{"formula": "tetragonal ordered CdSn0.5Ge0.5P2", "sg": "I-4", "xc": "r2SCAN + spin-orbit coupling", "energy separation between the VBM and the split-off band [eV]": 0.082, "valence-band spin splitting [meV]": 0.00, "spin-orbit-induced spin splitting in the conduction band [meV]": 0.00}
{"formula": "orthorhombic Cs5SbO4F2", "sg": "Amm2", "xc": "r2SCAN + spin-orbit coupling", "energy separation between the VBM and the split-off band [eV]": 0.060, "valence-band spin splitting [meV]": 1, "valence-band spin-splitting constant [eV Å]": 0.06, "spin-orbit-induced spin splitting in the conduction band [meV]": 0.00}
{"formula": "triclinic ZnInGaSe3S", "sg": "P1", "xc": "r2SCAN + spin-orbit coupling", "energy separation between the VBM and the split-off band [eV]": 0.31, "valence-band spin splitting [meV]": 0.00, "valence-band spin-splitting constant [eV Å]": 0.12, "spin-orbit-induced spin splitting in the conduction band [meV]": 0.00, "spin-splitting coefficient α_CB [eV Å]": 0.14}
{"formula": "orthorhombic Ca2ZnAsP", "sg": "Cmc2_1", "xc": "r2SCAN + spin-orbit coupling", "energy separation between the VBM and the split-off band [eV]": 0.15, "valence-band spin splitting [meV]": 0.00, "valence-band spin-splitting constant [eV Å]": 0.19, "spin-orbit-induced spin splitting in the conduction band [meV]": 0.00}
{"formula": "orthorhombic Sr2MgAs2", "sg": "Cmc2_1", "xc": "r2SCAN + spin-orbit coupling", "energy separation between the VBM and the split-off band [eV]": 0.21, "valence-band spin splitting [meV]": 17, "valence-band spin-splitting constant [eV Å]": 0.43, "spin-orbit-induced spin splitting in the conduction band [meV]": 0.00}
{"formula": "cubic Rb2GeBr6", "sg": "Fm-3m", "xc": "r2SCAN + spin-orbit coupling", "energy separation between the VBM and the split-off band [eV]": 0.33, "valence-band spin splitting [meV]": 0.00, "valence-band spin-splitting constant [eV Å]": 0.00, "spin-orbit-induced spin splitting in the conduction band [meV]": 0.00, "spin-splitting coefficient α_CB [eV Å]": 0.00}
{"formula": "triclinic ZnIn2Te3Se", "sg": "P1", "xc": "r2SCAN + spin-orbit coupling", "energy separation between the VBM and the split-off band [eV]": 0.71, "valence-band spin splitting [meV]": 6, "valence-band spin-splitting constant [eV Å]": 0.41, "spin-orbit-induced spin splitting in the conduction band [meV]": 7, "spin-splitting coefficient α_CB [eV Å]": 0.39}
{"formula": "tetragonal RbLiBeTe2", "sg": "I-4m2", "xc": "r2SCAN + spin-orbit coupling", "energy separation between the VBM and the split-off band [eV]": 0.84, "valence-band spin splitting [meV]": 0.00, "spin-orbit-induced spin splitting in the conduction band [meV]": 0.00}
{"formula": "cubic TiFeRuSi", "sg": "F-43m", "xc": "r2SCAN + spin-orbit coupling", "energy separation between the VBM and the split-off band [eV]": 0.028, "valence-band spin splitting [meV]": 0.00, "spin-orbit-induced spin splitting in the conduction band [meV]": 0.00}
{"formula": "cubic NaAg3HfSe4", "sg": "P-43m", "xc": "r2SCAN + spin-orbit coupling", "energy separation between the VBM and the split-off band [eV]": 0.059, "valence-band spin splitting [meV]": 0.00, "spin-orbit-induced spin splitting in the conduction band [meV]": 0.00}
{"formula": "cubic BaSnO3", "sg": "Pm-3m", "xc": "r2SCAN + spin-orbit coupling", "energy separation between the VBM and the split-off band [eV]": 0.018, "valence-band spin splitting [meV]": 0.00, "valence-band spin-splitting constant [eV Å]": 0.00, "spin-orbit-induced spin splitting in the conduction band [meV]": 0.00, "spin-splitting coefficient α_CB [eV Å]": 0.00}
{"formula": "monoclinic InAl2Sb3", "sg": "Cc", "xc": "r2SCAN + spin-orbit coupling", "energy separation between the VBM and the split-off band [eV]": 0.68, "valence-band spin splitting [meV]": 0.00, "spin-orbit-induced spin splitting in the conduction band [meV]": 7, "spin-splitting coefficient α_CB [eV Å]": 0.38}